Simulation summary

1. adsorbate-free Si$_{0.5}$Ge$_{0.5}$(100) with p(2×2) dimer buckling, GeH4 adsorbed, 1.22 nm² slab cell, gas phase at 10 Pa: transition-state theory on r2SCAN+rVV10 (remark: not checked against measurements; one random arrangement of the alloy) log10 θ$_{mol}$,eq (fractional, non-reactive) at 250 °C -6.6
2. clean copper (111) surface, tetrakis(dimethylamido)hafnium adsorbed on a full inhibitor layer of ethanol (bound by EtOH → C2H5O* + ½ H2; 4.7 per nm²), less one molecule per cell,, 1.48 nm² slab cell, gas phase at 10 Pa: transition-state theory on optB88-vdW//r2SCAN+rVV10 (remark: not checked against measurements; the inhibitors move aside, over an unknown barrier; with estimated vibrations) log10 θ$_{mol}$,eq (fractional, non-reactive) at 250 °C -9.7
3. amorphous Si$_3$N$_4$ with 4.3 NH$_2$ and 4.3 NH per 100 Å² of surface, tetrakis(dimethylamido)titanium adsorbed, 1.16 nm² slab cell, gas phase at 10 Pa: transition-state theory on HSE06-D3(BJ)//r2SCAN+rVV10 (remark: not checked against measurements; one patch of a glass that a learned potential made; the slab has a lower form) log10 θ$_{mol}$,eq (fractional, non-reactive) at 250 °C -5.1
4. a-HfO$_2$ slab with 6.7 surface OH per nm², tricarbonyl(1,3-cyclohexadiene)ruthenium adsorbed, 1.19 nm² slab cell, gas phase at 10 Pa: transition-state theory on HSE06-D3(BJ)//r2SCAN+rVV10 (remark: not checked against measurements; one patch of a glass that a learned potential made) log10 θ$_{mol}$,eq (fractional, non-reactive) at 250 °C -2.7
5. a-SiO$_2$ slab with 4.1 surface OH per nm², Hf(NO3)4 adsorbed on a full inhibitor layer of acetic acid (bound by AcOH + OH* → C2H3O2* + H2O; 3.4 per nm²), 1.45 nm² slab cell, gas phase at 10 Pa: transition-state theory on rev-vdW-DF2//r2SCAN+rVV10 (remark: not checked against measurements; one patch of a glass that a learned potential made; the slab has a lower form; with estimated vibrations) log10 θ$_{mol}$,eq (fractional, non-reactive) at 250 °C -4.7
6. 4H-SiC(0001) slab with every top-layer silicon atom terminated by one OH group, aniline adsorbed, 0.98 nm² slab cell, gas phase at 10 Pa: transition-state theory on rev-vdW-DF2//r2SCAN+rVV10 (remark: not checked against measurements; on the hexagonally stacked one of this polytype's two terraces) log10 θ$_{mol}$,eq (fractional, non-reactive) at 250 °C -8.3
7. clean cobalt (0001) surface, tetrakis(dimethylamido)hafnium adsorbed on a full inhibitor layer of aniline (bound by aniline → C6H6N* + ½ H2; 2.0 per nm²), less one molecule per cell,, 1.47 nm² slab cell, gas phase at 10 Pa: transition-state theory on optB88-vdW//r2SCAN+rVV10 (remark: not checked against measurements; it binds more strongly between the inhibitors; rates may be too high at low temperature; with estimated vibrations) log10 θ$_{mol}$,eq (fractional, non-reactive) at 250 °C -3.2
8. clean tungsten (110) surface, tetrakis(dimethylamido)hafnium adsorbed on a full inhibitor layer of ethanol (bound by EtOH → C2H5O* + ½ H2; 6.7 per nm²), 1.48 nm² slab cell, gas phase at 10 Pa: transition-state theory on optB88-vdW//r2SCAN+rVV10 (remark: not checked against measurements; with estimated vibrations) log10 θ$_{mol}$,eq (fractional, non-reactive) at 250 °C -7.2
9. amorphous Al2O3 with 7.2 OH per nm², MoO2Cl2 adsorbed on a full inhibitor layer of pyrrole (bound by pyrrole + OH* → C4H4N* + H2O; 2.7 per nm²), 1.11 nm² cell, gas at 10 Pa: transition-state theory on rev-vdW-DF2//r2SCAN+rVV10 (remark: not checked against measurements; one patch of a glass that a learned potential made; the slab has a lower form; with estimated vibrations) log10 θ$_{mol}$,eq (fractional, non-reactive) at 400 °C -6.3
10. model native oxide of Cu: Cu$_2$O(100), bridging OH coverage 5.6 per nm², (1-ethyl-1,4-cyclohexadiene)(ethylbenzene)ruthenium adsorbed, 1.43 nm² slab cell, gas phase at 10 Pa: transition-state theory on optB88-vdW//r2SCAN+rVV10 (remark: not checked against measurements; crowded by its periodic images) log10 θ$_{mol}$,eq (fractional, non-reactive) at 250 °C -3.6
11. native oxide of Co metal (wurtzite CoO(0001) model, 5.7 bridging OH groups per nm²), H2 adsorbed on a full inhibitor layer of acetylacetone (enol) (bound by Hacac + OH* → C5H7O2* + H2O; 2.8 per nm²), 1.40 nm² slab cell, gas phase at 10 Pa: transition-state theory on rev-vdW-DF2//r2SCAN+rVV10 (remark: r2SCAN+rVV10 missed its lab check on layers' densities and losses; this method nearly closes the oxide's gap) log10 θ$_{mol}$,eq (fractional, non-reactive) at 250 °C -8.2
12. clean ruthenium (0001) surface, TiCl4 adsorbed on a full inhibitor layer of bis(dimethylamino)dimethylsilane (bound by SiMe2(NMe2)2 → SiC6H17N2* + ½ H2; 1.9 per nm²), less one molecule per cell,, 1.57 nm² slab cell, gas phase at 10 Pa: transition-state theory on rev-vdW-DF2//r2SCAN+rVV10 (remark: not checked against measurements; with estimated vibrations) log10 θ$_{mol}$,eq (fractional, non-reactive) at 250 °C 0.0